Computed values

We ran r2SCAN on r2SCAN+rVV10 geometries on a freestanding (010)-oriented Hf₀.₅Zr₀.₅O₂ thin film 8 cation layers thick, cut from the ferroelectric orthorhombic Pca2_1 phase (polar axis c, Hf and Zr in alternate planes, in-plane lattice relaxed, with areas as cut, bare) (remark: not checked against measurements) and found that its surface energy (mean of both faces) is 1.95 J/m², its energy relative to the bulk monoclinic (P21/c) phase is 457.7 meV per cation, its energy of the crystal that it was cut from relative to the bulk monoclinic (P21/c) phase is 54.6 meV per cation and its magnitude of the difference between its faces' vacuum levels is 0.00 eV.
When the band of the wag of H bonded to two Ga (mixed with the bend of GaH bonded to three N; one mode per cell) at the reacting site after the step H2(g) → H* + H* (at an adatom and the nearest rest atom (bare Ga and bare Ga)) on clean GaN(0001)-2×2 with Ga adatoms (cell covering 1.0 square nanometres) is calculated with GGA-PBEsol (remark: the product may have lower forms; less sure, as it couples to atoms that were held), the harmonic wavenumber is 563 cm-1.
When an O atom (bonded to 2 In and 1 Ga at 1.96 to 2.09 Å) in amorphous 2:3:1 indium-gallium-zinc oxide (pristine structure from quench run 2) is calculated with HSE06 on r2SCAN geometries (remark: such values missed their lab check; a learned potential made the glass), the quadrupole coupling C_Q of ¹⁷O is 5.23 MHz.
We ran ωB97X-D3(BJ) on the gas-phase reaction WF6 + SiH(OSiH3)3 → W(Si(OSiH3)3)F5 + HF (second reactant: a molecular model of a hydride; surface modeled: silica) and found that its W-Si distance (new bond in the first product) is 2.56 Å, its W-Si Mayer bond order (new bond in the first product) is 0.82, its Hirshfeld charge on the W in the first product is 0.81 e, its H-F distance (new bond in the second product) is 0.93 Å and its H-F Mayer bond order (new bond in the second product) is 0.97.